With r2SCAN+U, we obtain for Ag2NiMnO4 [P2/m] a total magnetic moment per atom of 0.00 μ_B/atom.
Calculations on Th5Cu6 [Cmmm] with DFT (r2SCAN) yield a bulk elastic modulus of 82 GPa.
Calculations on Ba2Co2AlF11 [P32] with r2SCAN+U yield an E_form of -3.44 eV atom⁻¹.
Calculations on K2UO4 (potassium uranate) [I4/mmm] with perturbation theory (r2SCAN) yield an ε_inf specified in the AMSET settings of 3.6.
With DFT (r2SCAN), we obtain for the (11-22) surface of UIr3B2 [P6/mmm] a work function φ of 4.05 eV.
Calculations on In3CrO6 [R-3] with DFT (r2SCAN) yield a Λ_50 at room temperature (phonon BTE, r2SCAN) of 146.8 nm and a r2SCAN BTE 4ph share of heat-carrying phonon scattering at room temperature of 3.5 %.
With DFT (r2SCAN), we obtain for β-MoB2 [R-3m] an E_form of -0.45 eV atom⁻¹. In the lab, MoB2 (hexagonal, P6/mmm) shows a formation enthalpy of -96.3 kJ/mol (298 K).
With DFT (r2SCAN), we obtain for the (100) surface of rock-salt YSb [Fm-3m] a work function φ of 4.07 eV.
Calculations on Zr2Sn3Si [Pmma] with DFT (r2SCAN) yield a total magnetic moment per atom of 0.00 μ_B/atom.
Calculations on monoclinic gadolinium tungstate with hybrid DFT (HSE06) yield a calculated min. direct gap of 5.29 eV and a calculated fundamental gap including spin–orbit effects of 5.21 eV.
With hybrid DFT (HSE06), we obtain for Ca2FePdO6 [P21/c] a calculated band gap of 0.54 eV.
With Boltzmann equation in r2SCAN, with Mg's mass set to 195.1, we obtain for MgPtAu2O4 [P2/m] (temperature: 300, grain: 20, mass of: Mg, mass: 195.1) a relative coherence contribution to the lattice thermal conductivity at room temperature (BTE, r2SCAN, one element's mass changed) of 0.46 %, a Γ_4ph/Γ_total of heat-carrying phonons at room temperature (r2SCAN, BTE, mass of one element changed) of 15.0 %, a κ-weighted median phonon MFP at room temperature with mass substitution on one element (Boltzmann transport, r2SCAN meta-GGA) of 89.8 nm, a lattice thermal conductivity along the a axis at room temperature from the Boltzmann transport equation in r2SCAN with the atomic mass of one element changed of 10.80 W m-1 K-1, a κ_l,b (300 K, BTE, r2SCAN, mass substitution on one element) of 21.41 W m-1 K-1 and a κ_L along c at room temperature (r2SCAN BTE, mass of one atomic species changed) of 23.52 W m-1 K-1.
With r2SCAN+rVV10, we obtain for MgCd2ZnSe4 [I-4] a calculated Kane parameter E_p for the transition across the lowest direct bandgap of 10.76 eV.
Calculations on InSiTe3 [P-31m] with r2SCAN with independent particles and HSE06's gap, at long wavelengths yield a Δn(ω→0) in the IPA of 0.206 and an independent-particle refractive index in the long-wavelength limit of 3.45.
Calculations on InRhO3 [Pnma] with DFT (r2SCAN) yield a clamped-ion permittivity ε_∞ computed with the r2SCAN functional of 8.55.
Calculations on ScTiN [Pmc21] with r2SCAN, from the optical spectrum yield a free-carrier plasma energy of 1.41 eV.
Calculations on CoNi4H [R-3m] with DFT (r2SCAN) yield a density ρ of 8.94 g/cm3, a decomposition energy (negative if stable) of 33 meV atom⁻¹, a cohesive energy per atom of 4.26 eV atom⁻¹ and an electronic density of states at the Fermi level N(E_F) of 0.82 per eV per atom.
With hybrid DFT (HSE06), we obtain for SmAsO4 [I41/a] (remark: 4f levels left out) a calculated min. direct gap of 6.24 eV and a calculated fundamental gap including spin–orbit effects of 6.23 eV.
With DFT (r2SCAN), we obtain for the (201) surface of LuNi4P2 [P4_2/mnm] (nonmagnetic calculation) a γ_surf of 1.82 J/m^2.
Calculations on orthorhombic GeS2 [Fdd2] (gap: HSE06, wavelength: 589, thickness: 500) with r2SCAN with independent particles and HSE06's gap, at long wavelengths yield an independent-particle refractive index in the long-wavelength limit of 2.28 and a Δn(ω→0) in the IPA of 0.048. In the lab, GeS2 (Fdd2) shows a refractive index of 2.25 (orthorhombic, single crystal, least principal value, yellow light).
Calculations on Ba2InO3F [P4/nmm] with AMSET without the carriers' screening of phonons (r2SCAN's bands fitted to HSE06's, with spin-orbit coupling) yield a p-type carrier mobility at 900 K computed with AMSET of 2 cm2/V·s, a p-type PF_max (AMSET, 900 K) of 2.1 μW/(cm K²), an AMSET thermopower at 900 K for 10¹⁹ cm⁻³ hole doping of 433 μV K⁻¹, a peak p-type ZT at 900 K with an assumed lattice thermal conductivity of 0.17, an AMSET hole mobility along the second-best axis at 900 K of 3 cm2/V·s and a 1/τ_POP (holes, pure crystal, 900 K) of 966.8 per ps.
Calculations on Cu7Ag3 [P4/mmm] with r2SCAN+rVV10, from the optical spectrum yield a free-carrier plasma energy of 8.69 eV.
With Boltzmann equation in r2SCAN+rVV10, we obtain for MgInAlSe4 [I-4] a ratio of coherence conductivity κ_c to total lattice thermal conductivity κ_L at room temperature (BTE with the r2SCAN functional) of 1.00 %, an anisotropy factor κ_lat(max)/κ_lat(min) at room temperature from the BTE with the r2SCAN meta-GGA of 1.46, a κ_lat along the lowest-conductivity axis (T = 300 K, BTE, r²SCAN) of 4.79 W m-1 K-1, a mean ratio of phonon line width to phonon frequency at room temperature (DFT-BTE, r2SCAN) of 1.00 % and a r²SCAN+rVV10 κ_l,avg at room temperature of 5.53 W m-1 K-1.
Calculations on La4CoNi [Pmc2_1] with DFT (r2SCAN) yield an E_form of -0.12 eV atom⁻¹.
Calculations on Ca4Mg3H14 [P-62m] with r2SCAN with independent particles and HSE06's gap, at 589 nm yield an optical birefringence at λ = 589 nm (provided ħω is below the direct bandgap) of 0.064 and an index of refraction at λ = 589 nm (if hν is below the direct bandgap) of 2.01.
Calculations on Ba2OTe [P4/nmm] with DFT (r2SCAN) yield a density ρ of 4.68 g/cm3, a decomposition energy (negative if stable) of 231 meV atom⁻¹ and a cohesive energy per atom of 4.55 eV atom⁻¹.
With r2SCAN+rVV10, we obtain for BaMgBiF [P4/nmm] an elastic shear modulus of 25 GPa and a tensile modulus of 63 GPa.
With r2SCAN+rVV10, we obtain for the (110) surface of NbAs [I41md] a γ_surf of 2.26 J/m^2.
Calculations on Ni2Ir [Cmcm] with G0W0@r2SCAN yield a G0W0 quasiparticle lifetime of electrons 2 eV above the Fermi level of 4.0 fs, an electron IMFP at 2 eV (G0W0) of 3.6 nm, an electron IMFP at 5 eV (G0W0) of 1.8 nm, a G0W0 quasiparticle lifetime of holes 2 eV below the Fermi level of 2.0 fs and a G0W0 hole inelastic mean free path at 2 eV of 0.5 nm.
With DFT (r2SCAN), we obtain for the (10-10) surface of AlSiCN [P3m1] (remark: may be polar) a γ_surf of 2.79 J/m^2.
Calculations on Hf3Ge2 [P4/mbm] with DFT (r2SCAN) yield a density ρ of 12.06 g/cm3, a cohesive energy per atom of 6.13 eV atom⁻¹ and an electronic density of states at the Fermi level N(E_F) of 0.606 per eV per atom.
Calculations on Zr5N6 [C2/m] with r2SCAN, for the best-conducting or the mean polarisation yield an energy of the lowest-lying plasmon mode for the most conducting or the mean polarization of 1.95 eV.